Task: estimate the EAM (force field) result for CuAl$_{6}$ (space group No. 12) (pressure: 15 GPa).
Answer: atomic volume 13.5 Å3/atom

Q: What does GGA-PBEsol give for Ag$_{3}$Cl$_{5}$ (space group No. 12) (uniaxial [010] strain of +2%)?
A: The atomic volume is 23.9 Å3/atom.